{"formula": "Cu", "sg": "Fm-3m", "case": "solute In on the (111) surface, unreconstructed, with the A step (close-packed, with a square microfacet), on the vicinal (557) surface with terraces 12.4 Å wide, one In per 7.6 Å of step, with In as an adatom on the terrace, in an fcc hollow", "xc": "GGA-PBEsol", "z − z(unrelaxed terrace) [angstrom]": 2.17, "minimum In-Cu distance [angstrom]": 2.66}
{"formula": "ruthenium metal (Ru)", "sg": "P6₃/mmc", "case": "solute element Ag at the (0001)-oriented free surface, (011̄9) vicinal slab, no reconstruction, alternating A/B steps, avg. terrace width 10.5 Å, step type: B (close-packed, triangular microfacet), coverage: 1 Ag per 8.1 Å of step, adatom site: terrace hcp", "xc": "GGA-PBEsol", "z − z(unrelaxed terrace) [angstrom]": 2.15, "minimum Ag-Ru distance [angstrom]": 2.70}